DFT results

With PBEsol, we obtain for Co₉NbTaTi in P4mm a density of states N(E) averaged over approximately EF ± 0.4 eV of 1.153 states/eV per atom.

Calculations on Zr3TiZn8 in R3m (+2.25% uniaxial strain along [0001]) with LDA yield a density of states N(E) averaged over approximately EF ± 0.4 eV of 1.016 states/eV per atom.

Calculations on InBN₂ in P-6m2 with r2SCAN+rVV10 yield a density of states N(E) averaged over approximately EF ± 0.4 eV of 0.291 states/eV per atom.

Calculations on Au2CuSn3 in C2/m with PBE yield a density of states N(E) averaged over approximately EF ± 0.4 eV of 0.355 states/eV per atom.

With WC, we obtain for Ir5Sn7 in I4mm (-3% biaxial strain in the (001) plane) (remark: doubtful) a density of states N(E) averaged over approximately EF ± 0.4 eV of 0.329 states/eV per atom.

With BLYP, we obtain for NiCoVSi₃ in R3m (ε_[0001] = +1.2%, uniaxial) a density of states N(E) averaged over approximately EF ± 0.4 eV of 0.570 states/eV per atom.

Calculations on Ru₅PdGeSi₅ in Pmm2 (in the PdNi₅GeSi₅ lattice) with WC yield a density of states N(E) averaged over approximately EF ± 0.4 eV of 0.664 states/eV per atom.

Calculations on NiTi₂ in Fd-3m with WC (remark: doubtful: the average over energy may be far from the value at the Fermi level itself, and can even change the other way) yield a density of states N(E) averaged over approximately EF ± 0.4 eV of 1.467 states/eV per atom.

With LDA+U, we obtain for Fe₂OF₃ in Cmcm (ε_biax = -0.5% in the (001) plane) (remark: not the ground state) a density of states N(E) averaged over approximately EF ± 0.4 eV of 0.336 states/eV per atom, a spin polarization near EF of -100 % and a maximum atom-resolved spin moment of 4.063 Bohr magnetons.

Calculations on Au₁₀LaBa in Pmmm with PBEsol+D3(BJ) yield a density of states N(E) averaged over approximately EF ± 0.4 eV of 0.424 states/eV per atom.

With PBEsol, we obtain for B3AlN3As in P3m1 a density of states N(E) averaged over approximately EF ± 0.4 eV of 0.099 states/eV per atom.

Calculations on CuO in P6₃/mmc (under an applied pressure of 1 GPa) with SCAN (remark: doubtful) yield a density of states N(E) averaged over approximately EF ± 0.4 eV of 0.831 states/eV per atom.

With PBE, we obtain for Cr₃MoO₈ in P2/m (ε_[001] = -1.6%, uniaxial) a density of states N(E) averaged over approximately EF ± 0.4 eV of 0.321 states/eV per atom, a spin polarization near EF of 65.97 % and a maximum atom-resolved spin moment of 2.496 Bohr magnetons.

Calculations on AlB₃As₄ in Imm2 (under an applied pressure of 4.5 GPa) with LDA yield a density of states N(E) averaged over approximately EF ± 0.4 eV of 0.152 states/eV per atom.

With PBEsol, we obtain for Zn₅AuAgMg₅ in Pm (ε_biax = -1% in the (010) plane) (remark: doubtful: the average over energy may be far from the value at the Fermi level itself, and can even change the other way) a density of states N(E) averaged over approximately EF ± 0.4 eV of 0.334 states/eV per atom.

Calculations on HfZrMo2N4 in P-6m2 (+2% biaxial strain in the (0001) plane) with PBEsol (remark: doubtful: the average over energy may be far from the value at the Fermi level itself, and can even change the other way) yield a density of states N(E) averaged over approximately EF ± 0.4 eV of 0.326 states/eV per atom.

With rev-vdW-DF2, we obtain for Co₇Sc₄Ge₆ in Im-3m a density of states N(E) averaged over approximately EF ± 0.4 eV of 0.577 states/eV per atom.

Calculations on Al₈Cu₂Ni₅Ir in Cmmm (ε_biax = -1% in the (001) plane) with r2SCAN yield a density of states N(E) averaged over approximately EF ± 0.4 eV of 0.342 states/eV per atom, an E_strained − E_unstrained of 2.745 meV atom⁻¹ and an average in-plane normal stress (+ tensile, − compressive) of -3.703 GPa.

With PBE+D3(BJ), we obtain for ordered HfS₀.₂₅Se₁.₂₅Te₀.₅ in P3m1 a density of states N(E) averaged over approximately EF ± 0.4 eV of 0.180 states/eV per atom.

With RPBE, we obtain for Zr₂CN in P-3m1 a density of states N(E) averaged over approximately EF ± 0.4 eV of 0.233 states/eV per atom.

Calculations on WV₈Ta₃ in R3m with PBEsol yield a density of states N(E) averaged over approximately EF ± 0.4 eV of 0.826 states/eV per atom.

Calculations on Ag₂NiO₄ in I4₁/a (in the NiCu₂O₄ lattice) with PBE yield a density of states N(E) averaged over approximately EF ± 0.4 eV of 0.390 states/eV per atom.

With PBE, we obtain for In₃Ir in P4₂/mnm a density of states N(E) averaged over approximately EF ± 0.4 eV of 0.287 states/eV per atom.

Calculations on Sn₄RuMg in I4/mcm (ε_biax = -2.4% in the (001) plane) with PBE yield a density of states N(E) averaged over approximately EF ± 0.4 eV of 0.244 states/eV per atom, an E_strained − E_unstrained of 12.71 meV atom⁻¹ and an average in-plane normal stress (+ tensile, − compressive) of -4.137 GPa.